compound, space group, system, functional, RPBE-calculated hydrogen adsorption energy ΔE_H* [eV], E_ads of OH (RPBE) [eV], RPBE adsorption energy difference ΔE_H − ΔE_OH [eV]
orthorhombic Ni2SnV, No. 63, "(010) face, slab: large", RPBE, -0.10, 0.28, -0.38